AlZnMn4C2 in #187 was studied in DFT (r2SCAN), where its ω_p equals 2.36 eV, its Fermi-surface rms average of v_F equals 2.63 ×10⁵ m/s, its electrical resistivity times electron MFP equals 26.0 ×10⁻¹⁶ Ω m², its lowest free-carrier plasma energy equals 2.19 eV, its ħω_p (max) equals 2.68 eV and its resistivity × MFP along the best axis equals 22.7 ×10⁻¹⁶ Ω m².
Within DFT (r2SCAN), D022 TaNi3 in I4/mmm is found to have an ω_p of 4.34 eV, a Fermi-surface rms average of v_F of 4.87 ×10⁵ m/s, an electrical resistivity times electron MFP of 13.4 ×10⁻¹⁶ Ω m², a lowest free-carrier plasma energy of 4.04 eV, a ħω_p (max) of 4.49 eV and a resistivity × MFP along the best axis of 12.8 ×10⁻¹⁶ Ω m².
Zn3PtNi4 in #51 was studied in DFT (r2SCAN), where its ω_p equals 3.25 eV, its Fermi-surface rms average of v_F equals 2.61 ×10⁵ m/s, its electrical resistivity times electron MFP equals 13.9 ×10⁻¹⁶ Ω m², its lowest free-carrier plasma energy equals 3.12 eV, its ħω_p (max) equals 3.46 eV and its resistivity × MFP along the best axis equals 12.2 ×10⁻¹⁶ Ω m².
Within DFT (r2SCAN), Ba4ONF2 in #10 is found to have an ω_p of 3.37 eV, a Fermi-surface rms average of v_F of 6.14 ×10⁵ m/s, an electrical resistivity times electron MFP of 26.8 ×10⁻¹⁶ Ω m², a lowest free-carrier plasma energy of 3.33 eV, a ħω_p (max) of 3.41 eV and a resistivity × MFP along the best axis of 26.4 ×10⁻¹⁶ Ω m².
Within DFT (r2SCAN), AgPd4Ca in #216 is found to have an ω_p of 4.59 eV, a Fermi-surface rms average of v_F of 4.80 ×10⁵ m/s and an electrical resistivity times electron MFP of 12.1 ×10⁻¹⁶ Ω m².
Within DFT (r2SCAN), SnGa2 in #227 is found to have an ω_p of 10.58 eV, a Fermi-surface rms average of v_F of 14.3 ×10⁵ m/s and an electrical resistivity times electron MFP of 6.47 ×10⁻¹⁶ Ω m².
PtRhMo in #107 was studied in DFT (r2SCAN), where its ω_p equals 6.79 eV, its Fermi-surface rms average of v_F equals 6.05 ×10⁵ m/s, its electrical resistivity times electron MFP equals 6.88 ×10⁻¹⁶ Ω m², its lowest free-carrier plasma energy equals 4.07 eV, its ħω_p (max) equals 7.80 eV and its resistivity × MFP along the best axis equals 5.24 ×10⁻¹⁶ Ω m².
Within r2SCAN+rVV10, Yb2DyPrS6 in #11 is found to have an ω_p of 0.67 eV, a Fermi-surface rms average of v_F of 0.84 ×10⁵ m/s, an electrical resistivity times electron MFP of 125 ×10⁻¹⁶ Ω m², a lowest free-carrier plasma energy of 0.49 eV, a ħω_p (max) of 0.79 eV and a resistivity × MFP along the best axis of 75.0 ×10⁻¹⁶ Ω m².